Formula  Space group  Case  Method  Remark  Result
MnGaGe  P4/nmm  nickel atom occupying a germanium lattice site, on 1 of 8 sublattice sites  PBEsol  -  electronic density of states near the Fermi level (within about 0.4 eV) 0.463 states/eV per atom; DOS spin polarization near EF -17.46 %; total spin moment per cell 15.23 μ_B; max. atomic spin moment ms 2.049 μ_B
GaAsS3Se  P1  neutral selenium antisite on the sulfur site (site 2 of 3), 36-atom host supercell  r²SCAN  -  mean radial displacement of the defect's first coordination shell (positive outward) 0.043 Å; largest displacement magnitude among host-lattice atoms 0.076 Å
MgCdZn6Se8  P-4m2  -  r²SCAN  -  theoretical largest Eg near the Fermi energy 1.832 eV; theoretical highest occupied to lowest unoccupied eigenvalue gap 1.832 eV
Zr3TiFe4H4  Fmm2  -  SOGGA11  -  electronic density of states near the Fermi level (within about 0.4 eV) 0.651 states/eV per atom; DOS spin polarization near EF 12.29 %; max. atomic spin moment ms 1.115 μ_B; mixing energy relative to TiFeH and ZrFeH in the Pmma structure 15.52 meV/atom
Li2TeI6  R-3  nanosheet, 1 monolayer  LDA  -  ionization potential (IP) 6.55 eV
GeTe2  C2/c  (001) surface, 17.2 Å film  r²SCAN  -  E_vac − E_CBM 4.91 eV
VPt2S4Te2  C2/m  sheet, 1 layer  MS0  doubtful  electronic density of states near the Fermi level (within about 0.2 eV) 0.131 states/eV per atom; DOS spin polarization near EF 68.89 %; max. atomic spin moment ms 1.393 μ_B
CsAc2F7  Cmmm  -  r²SCAN  -  ΔEf -4.14 eV per atom
Co2PtNiCu4  P3m1  -  MACE-MPA-0 (machine-learned potential)  -  K0 161 GPa
Mg2Cd3Se2Te3  Imm2  (0 1 0) slab, 8.9 Å thick film  r2SCAN+rVV10  -  theoretical energy band gap 1.96 eV
Rh3Ga  Pm-3m  (1 1 1) slab, 10.9 Å thick film  HSE06  doubtful: it includes the strain energy of another functional's geometry  surface energy σ 1.66 J m⁻²
CaCoNi2Ga4  R-3m  (11-20) slab, 4.0 Å thick film  HSE12s  -  theoretical energy band gap 0.00 eV
V2MnNi3Ga2  Pn-3m  -  r²SCAN  -  crystallographic density Dx 8.316 g/cm³; mean nearest-neighbor separation 2.483 Å; lattice parameter a 5.735 Å; mean Mn–neighbor distance (8 nearest neighbors) 2.483 Å; mean Ni–neighbor distance (8 nearest neighbors) 2.483 Å
SrMgCu2Ga2  P-3m1  -  r²SCAN  -  lattice parameter a 4.284 Å; unit-cell parameter c 7.362 Å; crystallographic density Dx 5.372 g/cm³; mean nearest-neighbor separation 2.671 Å; minimum nearest-neighbour distance 2.483 Å
In3GaAs4  P3m1  neutral gallium antisite on the indium site (site 2 of 3), relative to the pure elements, supercell of 32 atoms  vdW-DF3-opt1  doubtful: it includes the strain energy of another functional's geometry  energy of formation -0.16 eV
Bi3SbV4O16  P2  -  r²SCAN  doubtful: the cell and its end members may not have kept one structure  mixing energy relative to BiVO4 and SbVO4 in the Pbcn structure 0.714 meV/atom
InAl5As3Sb3  P3m1  neutral As vacancy (next to 4 Al), 36-atom cell  PBEsol  -  theoretical highest occupied to lowest unoccupied eigenvalue gap 0.000 eV
trirutile Ta2VO6  -  carbon atom occupying an oxygen lattice site (site 1 of 2), on 1 of 24 sublattice sites  HSE06  not the ground state  total spin moment per cell 10 μ_B
V3S4  P63/m  Br substituting for S (4-fold site), 12.5% Br  r²SCAN  -  lattice parameter a 9.275 Å; unit-cell parameter c 3.223 Å; average nearest-neighbor distance at the 4-coordinate dopant site 2.604 Å; relative change in mean atomic volume 2.379 %
SrAg2Al5  Immm  neutral strontium-site vacancy, relative to the pure elements, supercell of 32 atoms  PBEsol  -  energy of formation 3.02 eV
MnFePtNi9  Amm2  -  SevenNet-l3i5 (machine-learned potential)  -  Voigt–Reuss–Hill shear modulus 74.38 GPa; E_Hill 198.6 GPa; frequency of the highest optical mode at Γ in the computed cell 274.3 cm-1; mixing energy relative to Fe2PtNi9 and Mn2PtNi9 in the Cmmm structure -0.278 meV/atom; VRH Poisson's ratio 0.335; longitudinal wave speed cL in a polycrystal 5.430 km/s
vanadium monoselenide  Cmcm  sodium atom occupying a vanadium lattice site, on 1 of 16 sublattice sites  r²SCAN  -  lattice parameter a 3.833 Å; cell parameter along the b axis 6.398 Å; unit-cell parameter c 6.074 Å; average nearest-neighbor distance at the 6-coordinate dopant site 2.727 Å; relative change in mean atomic volume 0.922 %
HfNiSi2  P4/nmm  -  r2SCAN+rVV10  -  volume 14.6 Å³/atom
MgAg8Sn2  C2/m  (1 0 0) slab, 14.6 Å thick film  HSE06  -  WF 4.30 eV